{"compound": "FeCo₅Ni₂", "space_group": "I4/mmm, No. 139", "system": "(100) slab, 6.9 Å film", "method": "WC", "DOS near EF (about ±0.2 eV) [states/eV per atom]": 1.351, "spin polarization ratio near the Fermi energy [%]": -74.83, "maximum site-projected spin moment [μ_B]": 2.974}
{"compound": "Sc₃In₅", "space_group": "Cmmm, No. 65", "system": "neutral antisite Sc on the In sublattice (ScIn) (site 3 of 3), 32-atom cell, Sc-rich", "method": "rev-vdW-DF2", "remark": "doubtful: it includes the strain energy of another functional's geometry", "E_f [eV]": -0.33}
{"compound": "IrPt₂S₆", "space_group": "C2/m, No. 12", "system": "neutral vacancy on the S sublattice (VS) (next to 3 Pt), 27-atom cell, from the pure elements", "method": "r²SCAN+D3(BJ)-ATM", "E_f [eV]": 1.84}
{"compound": "SnGe3", "space_group": "R3m", "system": "(11-20) surface, 6.3 Å film, hydrogen-capped", "method": "DFT-PBEsol", "calculated band gap [eV]": 0.99}
{"compound": "AuAl", "space_group": "Pnma, No. 62", "system": "(100) slab, 9.3 Å film", "method": "DFT (LDA)", "remark": "doubtful: it includes the strain energy of another functional's geometry", "surface energy [J m⁻²]": 1.42}
{"compound": "ordered Na₀.₅Li₀.₅B₆C", "space_group": "Pm, No. 6", "method": "DFT-PBEsol", "⟨ε∞⟩": 7.280, "directionally averaged long-wavelength refractive index": 2.698}
{"compound": "BaCa2Au2", "space_group": "Cmc21", "system": "neutral Ca-on-Ba antisite, 30-atom cell, from the pure elements", "method": "DFT-r2SCAN", "E_f [eV]": 0.16}
{"compound": "LuScMn₄C₄", "space_group": "F222, No. 22", "method": "DFT-r2SCAN", "remark": "doubtful: the cell and its end members may not have kept one structure", "formation energy referenced to the Fddd phases of ScMn₂C₂ and LuMn₂C₂ [meV/atom]": 2.239}
{"compound": "YbB₆", "space_group": "Pm-3m, No. 221", "system": "(110) slab, 5.8 Å film", "method": "DFT-HSE06", "remark": "doubtful: it includes the strain energy of another functional's geometry", "surface energy [J m⁻²]": 3.30}
{"compound": "Ag₂ZnSnS₄", "space_group": "I-42m, No. 121", "system": "Mg incorporated on the Sn sublattice (MgSn), 1 in 4", "method": "DFT-HSE06", "remark": "doubtful", "total spin moment per cell [μ_B]": 2}
{"compound": "CaPdSeO6", "space_group": "P312", "system": "neutral H interstitial, 27-atom cell", "method": "DFT-HSE06", "calculated widest gap in the density of states around EF [eV]": 2.354, "calculated E_LUMO − E_HOMO [eV]": 2.354, "total spin moment per cell [μ_B]": 1, "maximum site-projected spin moment [μ_B]": 0.602}
{"compound": "Ga₆AlAsSb₆", "space_group": "Imm2, No. 44", "system": "Ge incorporated on the Sb sublattice (GeSb) (site 3 of 3), 1 in 12", "method": "DFT-r2SCAN", "lattice parameter along the a axis [Å]": 4.258, "unit-cell edge length b [Å]": 29.96, "cell parameter along the c axis [Å]": 6.028, "average distance from the impurity site to the 4 nearest atoms [Å]": 2.464, "lattice volume change on a per-atom basis [%]": -1.651}
{"compound": "SrAs₂O₆", "space_group": "P6₃/mcm, No. 193", "system": "(10-11) slab, 3.9 Å film", "method": "DFT-PBEsol", "IP [eV]": 7.72}
{"compound": "CrAs₂", "space_group": "Cmc2₁, No. 36", "system": "(100) slab, 9.1 Å film", "method": "DFT-HSE06", "maximum site-projected spin moment [μ_B]": 3.707}
{"compound": "Co₅Cu₃", "space_group": "Fmm2, No. 42", "system": "neutral vacancy on the Co sublattice (VCo) (next to 8 Co and 4 Cu), 32-atom cell, Co-rich", "method": "DFT-r2SCAN", "E_f [eV]": 1.58}
{"compound": "HfZrO4", "space_group": "I41/amd", "system": "(110) surface, 5.3 Å film", "method": "DFT-HSE06", "calculated band gap [eV]": 3.58}
{"compound": "ordered Sn₀.₁Ge₀.₃Si₀.₆", "space_group": "I-4m2, No. 119", "system": "B incorporated on the Si sublattice (BSi) (next to 2 Ge and 2 Si), 1 in 30", "method": "DFT (LDA)", "calculated E_LUMO − E_HOMO [eV]": 0.000, "calculated widest gap in the density of states around EF [eV]": 0.212}
{"compound": "La₄AsTe₃", "space_group": "R-3m, No. 166", "method": "rev-vdW-DF2", "remark": "doubtful: it includes the strain energy of another functional's geometry", "formation energy [eV per atom]": -1.62}
{"compound": "Cs2AgCuBr6", "space_group": "I4/mmm", "system": "(100) surface, 11.1 Å film", "method": "HISS+SOC", "conduction band minimum below the vacuum level [eV]": 5.85}
{"compound": "CaAuAl", "space_group": "P31m, No. 157", "system": "neutral vacancy on the Ca sublattice (VCa), 27-atom cell", "method": "DFT-HSE06", "DOS near EF (about ±0.4 eV) [states/eV per atom]": 0.380}
{"compound": "ordered Hf₁.₅Ti₀.₅Pd", "space_group": "P4mm, No. 99", "system": "neutral vacancy on the Pd sublattice (VPd) (8-fold site), 24-atom cell", "method": "DFT-HSE06", "DOS near EF (about ±0.4 eV) [states/eV per atom]": 0.600}
{"compound": "B20 PtAl", "system": "Mn incorporated on the Pt sublattice (MnPt), 3.12% Mn", "method": "DFT-PBEsol", "lattice parameter along the a axis [Å]": 4.869, "average distance from the impurity site to the 7 nearest atoms [Å]": 2.659, "lattice volume change on a per-atom basis [%]": 0.049}
{"compound": "TlHfS2F", "space_group": "P21/m", "system": "(010) surface, 12.7 Å film", "method": "DFT-HSE06", "calculated band gap [eV]": 2.18}
{"compound": "ordered Cd₀.₅Hg₀.₅S₀.₂₅Te₀.₇₅", "space_group": "Cm, No. 8", "system": "(010) slab, 9.0 Å film", "method": "DFT-r2SCAN", "surface energy [J m⁻²]": 0.19}
{"compound": "Ta₃WS₆Se₂", "space_group": "Imm2, No. 44", "system": "neutral antisite Se on the S sublattice (SeS) (next to 2 Ta and 1 W), 24-atom cell", "method": "optPBE-vdW", "DOS near EF (about ±0.4 eV) [states/eV per atom]": 0.520}
{"compound": "Pt₃Si", "space_group": "Pnma, No. 62", "system": "(100) slab, 13.8 Å film", "method": "DFT-r2SCAN", "DOS near EF (about ±0.2 eV) [states/eV per atom]": 0.394}
{"compound": "Ti₂Pt₃Zn", "space_group": "C2/m, No. 12", "system": "(100) slab, 8.2 Å film", "method": "DFT-r2SCAN", "magnetic moment [μ_B/atom]": 0.10}
{"compound": "ordered Ba₀.₂₅Sr₀.₇₅PtIn₂", "space_group": "Cm, No. 8", "method": "SevenNet-l3i5 (machine-learned potential)", "polycrystalline shear wave velocity [km s⁻¹]": 1.252, "Debye temperature from elastic wave velocities [K]": 142.1}
{"compound": "HfGeSi₂O₈", "space_group": "Cmm2, No. 35", "system": "N incorporated on the O sublattice (NO) (next to 1 Ge, 1 Hf and 1 Si), 1 in 16", "method": "DD-r²SCANH", "calculated widest gap in the density of states around EF [eV]": 4.080, "calculated E_LUMO − E_HOMO [eV]": 4.080, "total spin moment per cell [μ_B]": 1, "maximum site-projected spin moment [μ_B]": 0.691}
{"compound": "MgGeO3", "space_group": "P21/m", "method": "r²SCAN+D3(BJ)", "average electron effective mass [m_e]": 0.38}
{"compound": "CoPt₂", "space_group": "I4/mmm, No. 139", "system": "(110) slab, 7.6 Å film", "method": "HSE03", "WF [eV]": 4.96}
{"compound": "Nb₃WVC₅", "space_group": "R3m, No. 160", "system": "neutral vacancy on the C sublattice (v_C) (site 5 of 5), 40-atom cell", "method": "DFT-HSE06", "DOS near EF (about ±0.4 eV) [states/eV per atom]": 0.347}